gaseous Cr(PF3)2, name: bis(trifluorophosphine)chromium
functional: G0W0@ωB97X-D3(BJ)//ωB97X-D3(BJ)
remark: not checked against measurements
binding energy of occupied level 13, counted from the highest, with levels of like energy grouped: 17.0 eV
binding energy of occupied level 14, counted from the highest, with levels of like energy grouped: 17.8 eV
binding energy of occupied level 15, counted from the highest, with levels of like energy grouped: 18.2 eV
binding energy of occupied level 16, counted from the highest, with levels of like energy grouped: 18.7 eV
binding energy of occupied level 17, counted from the highest, with levels of like energy grouped: 18.9 eV
binding energy of occupied level 18, counted from the highest, with levels of like energy grouped: 22.0 eV

InN in P63mc, wurtzite structure, in tension along [2-1-10], other stresses relaxed
functional: RPBE
true tensile stress at 15% strain: 16.1 GPa
true tensile stress at 17.5% strain: 17.6 GPa
true tensile stress at 20% strain: 18.6 GPa
true tensile stress at 22.5% strain: 18.9 GPa
true tensile stress at 23.8% strain: 18.8 GPa

β-Ga2O3, complex of calcium incorporated on the gallium sublattice and tin incorporated on the gallium sublattice, charge +1, spin 1/2, on the Ga site with 6 O at a mean 2.00 Å and the Ga site with 6 O at a mean 2.00 Å, about C1 symmetry, nucleus: Ga with 6 O at 1.94 to 2.08 Å, 4.38 Å from the atom with the most spin
functional: DFT-HSE06
remark: the isotropic part lacks core polarization
isotropic hyperfine parameter a(⁶⁹Ga): -9.97 MHz
dipolar hyperfine coupling T(⁶⁹Ga) (A∥ = A_iso + 2T): 0.80 MHz

the first intermediate in the aqueous cleavage of the Si-C bond of SiF3-CH2CH2SiH3 (a cluster model of SiC or SiCO) by HF2⁻, 3 further explicit waters, etchant at 1 mol/L, associative path; at this point: adduct
functional: B3LYP-D4/C-PCM
length of the Si–C bond to the leaving group: 1.870 angstrom

Ge dangling bond backed by two Si and one Ge near the interface of SiO2 on relaxed Si0.75Ge0.25(001), 0.9 Å into the Si0.75Ge0.25 from interface 1, total charge 0, reaction: Ge• + HF → Ge-F + H
functional: r2SCAN+rVV10
remark: one path at one site in one model; the released atom ends up bonded, not free; not checked against measurements
initial-state energy relative to the isolated neutral dangling bond and gas-phase HF: -0.36 eV
TS energy referenced to the separated reactants, neutral dangling bond and gas-phase HF: 0.88 eV

Si(100)-(2×1) with every dimer capped by one OH and one H, the OH groups aligned on one side of the row, surface Si atom (bonded to H and 2 Si, and to O of the adsorbate; 1.5 Å below the adsorbate-free surface's top heavy atom) beside reacted SO2 (inserted into a surface Si-Si bond), coverage 0.85 per nm²
functional: PBEsol ΔSCF on r2SCAN+rVV10 geometries
remark: its lab check passed, but had no case like this; the surface is metastable, as it has a lower form; other products may be lower
EB(Si 2p3/2) (adsorbate-free surface E_vac = 0, calibrated to one experimental line): 104.70 eV
ΔEB(Si 2p3/2) relative to the substrate line: 0.99 eV

m-HfO2, complex of fluorine incorporated on the oxygen sublattice and indium incorporated on the hafnium sublattice, charge +1, spin 1/2, on the O site with 3 Hf at a mean 2.08 Å, about C1 symmetry, nucleus: O with 3 Hf at 2.04 to 2.19 Å, 2.77 Å from the atom with the most spin
functional: r2SCAN on HSE06 geometries
remark: in a test radical the isotropic part was over 25% off the all-electron value
isotropic ¹⁷O hyperfine constant A_iso: -11.2 MHz
¹⁷O anisotropic HFCC A_aniso (A∥ = A_iso + 2A_aniso): -10.9 MHz

interstitial Mg in amorphous Ru80P20, relaxed from the largest voids, mean over sites
functional: DFT-r2SCAN
remark: a learned potential made the glass
Bader partial charge of magnesium at the transition state of the lowest-activation-energy hop: 1.60 e
Mg Bader volume in the transition state for the lowest-barrier migration hop: 5.1 Å^3
magnetic moment of Mg at the easiest hop's saddle: 0 μB
distance between Mg and the closest neighboring atom at the saddle point of the lowest-barrier jump: 2.47 angstrom

a single Co adatom at an A step (with a square microfacet) of Au(111)
functional: DFT-PBEsol
remark: the same calculation in r2SCAN+rVV10 missed its lab check on metal adatoms
E_ads at the step foot (vs. free atom, negative = bound): -4.185 eV

hydroxylated (101) surface of α-cristobalite SiO2, 4.9 OH nm⁻², all single silanols, reaction O-Sb(NMe2)2* + H2O → O-Sb(NMe2)(OH)* + HNMe2 (co-reactant's ligand exchange; following O-H* + Sb(NMe2)3 → O-Sb(NMe2)2* + HNMe2; the grafted Sb is bonded to one O of the surface), 1.63 nm² cell
functional: RPBE//r2SCAN+rVV10
remark: r2SCAN+rVV10 missed its lab check on barriers; a higher saddle may lie on the way; the saddle covers only a later part of the step
Ea from the adsorbed state: 0.68 eV
ETS relative to separated reactants: 0.41 eV

reaction Ni(tmeda)Cl2* → Ni(CH3N(CH3)CH2CHN(CH3)CH3)Cl2* + H* on Al/Ni-terminated NiAl(110) precovered with 7.3 CH3 per nm², 1.64 nm² cell, tmeda: tetramethylethylenediamine
functional: rev-vdW-DF2
C–H distance in the transition state, breaking bond: 1.99 angstrom
magnitude of the TS imaginary frequency with the slab atoms held fixed: 719 cm-1
net Bader charge of the adsorbate at the transition state: -0.24 e
ZPE correction to the forward barrier: -0.23 eV

gaseous HfF4(NCMe), name: (acetonitrile)tetrafluorohafnium
functional: CCSD(T)//ωB97X-D3(BJ)
remark: not checked against measurements
vertical ionization energy: 13.75 eV
adiabatic ionisation energy to the rearranged cation: 11.39 eV

acetic acid adsorbed on Ge(110), with one H on each top Ge atom, coverage 0.74 per nm², intact
functional: ωB97M-V//r2SCAN+rVV10
remark: not checked against measurements
E_ads (negative for stable adsorption): -0.29 eV

amorphous In-Ga-O with In:Ga = 1:5, O atom (bonded to 3 Ga; 3.04 Å from the defect) at an O vacancy (charge 0; the missing O was bonded to 4 Ga; nearest metals Ga at 1.5 Å, Ga at 2.0 Å, Ga at 2.3 Å, Ga at 2.4 Å and Ga at 3.3 Å)
functional: DFT-r2SCAN
remark: such values missed their lab check; a learned potential made the glass
¹⁷O quadrupole coupling C_Q (eQV_zz/h): 4.61 MHz
EFG tensor asymmetry: 0.30

magnesium cluster (n = 4) on a bare TiN(100) substrate, lowest form found, unreacted with the surface
functional: RPBE
remark: the same calculation in r2SCAN+rVV10 missed its lab check; a larger cell may hold a lower, longer shape
cluster binding energy per atom vs. separated adatoms on the surface (positive = bound): 0.54 eV
detachment energy of one atom to an isolated adatom: 1.00 eV
formation energy per atom with respect to bulk metal: 0.55 eV
energy released per atom on forming the adsorbed cluster from free gas-phase atoms (positive if exothermic): 0.78 eV
energy required to break up into separate 2- and 2-atom clusters on the surface: 1.19 eV

Ru(0001)-p(2×2)-O (θ = 1/4, hcp sites), C atom (bonded to 3 H and C, and to Ru of the surface) of intact adsorbed Mo(NtBu)2(NMe2)2, coverage 0.57 per nm²
functional: RPBE ΔSCF on r2SCAN+rVV10 geometries
remark: its lab check passed, but had no case like this
binding energy of the C 1s photoemission line (zero at the Fermi level, calibrated using one measured line): 284.28 eV

decomposition of AlH(CH3)2* to AlH(CH3)* + CH3* on Al-terminated Al3Ti(110) with an overlayer of 17.1 Al atoms nm⁻², 1.4 nm² cell
functional: rev-vdW-DF2
remark: this method missed its lab check on clean surfaces' barriers; the barrier may be too high, as the path starts above the reactants' lowest state; the clean surface's value is doubtful
change in transition-state energy from the clean surface, with both energies relative to the gas: 0.67 eV

gas-phase protolysis TaH3Cp2 + PH3 → TaH2(PH2)Cp2 + H2
functional: transition-state theory with Eckart tunneling on r2SCAN-D4//ωB97X-D3(BJ)
remark: the same calculation in ωB97M-V missed its lab check on rates
log₁₀[k∞(100 °C)/(cm³ molec⁻¹ s⁻¹)]: -35.0
log₁₀[k∞(200 °C)/(cm³ molec⁻¹ s⁻¹)]: -30.4
log₁₀[k∞(300 °C)/(cm³ molec⁻¹ s⁻¹)]: -27.3
log₁₀[k∞(400 °C)/(cm³ molec⁻¹ s⁻¹)]: -25.1

bare Ir(111), ordered monolayer of the thiol C12H10S (R-SH → RS* + ½ H2, R = biphenyl-4-yl), 5.24 molecules per nm², 2 per cell
functional: rev-vdW-DF2
remark: not checked against measurements; a thicker slab probably binds a little more strongly
reaction energy per molecule relative to the uncoated surface and gas-phase molecules (negative = favorable): -1.88 eV
ΔE_rxn per unit area (vs uncoated surface + gas, negative if exothermic): -9.8 eV/nm²

AlN, complex of zirconium incorporated on the aluminum sublattice and a vacant nitrogen site, charge 0, spin 1, about Cs symmetry, nucleus: N with 4 Al at 1.88 to 1.92 Å, 3.64 Å from the atom with the most spin, mean of 2 alike
functional: r2SCAN on HSE06 geometries
e²Qq/h (¹⁴N): 0.19 MHz
net spin within the atom's Voronoi cell: 0.049 electrons

reaction RhO(hfac)* → Rh(hfac)* + O* on the rhodium (100) surface, hfac: hexafluoroacetylacetonate
functional: RPBE//rev-vdW-DF2
forward activation barrier from the adsorbed reactant: 0.45 eV

gaseous Ni(EtCp), name: (ethylcyclopentadienyl)nickel
functional: binary-encounter-Bethe (BEB) theory on Hartree-Fock orbitals with an ωB97M-V threshold
remark: not checked against measurements
total electron impact ionisation cross-section at 8 eV: 0.258 Å²
total electron impact ionisation cross-section at 10 eV: 1.10 Å²
total electron impact ionisation cross-section at 12 eV: 1.91 Å²

ordered Hf0.5Zr0.5O2 in No. 7, complex of aluminum incorporated on the zirconium sublattice and hydrogen at an interstitial site, polar orthorhombic phase, Hf and Zr in alternate (001) planes, charge -1, spin 1/2, about C1 symmetry, nucleus: Zr with 7 O at 2.06 to 2.28 Å, 3.47 Å from the atom with the most spin
functional: DD-PBE0 on HSE06 geometries
remark: this charge is never the stable one
net spin within the atom's Voronoi cell: 0.058 electrons

protonolysis reaction HfCl4(g) + PH3(g) → Hf(PH2)Cl3(g) + HCl(g)
functional: transition-state theory with Eckart tunneling on ωB97M-V//ωB97X-D3(BJ)
remark: this method missed its lab check on rates
log10 of the reaction efficiency k/k_coll at 100 °C in the high-pressure limit: -24.7
log10 of the reaction efficiency k/k_coll at 200 °C in the high-pressure limit: -20.2
log10 of the reaction efficiency k/k_coll at 300 °C in the high-pressure limit: -17.2
log10 of the reaction efficiency k/k_coll at 400 °C in the high-pressure limit: -15.0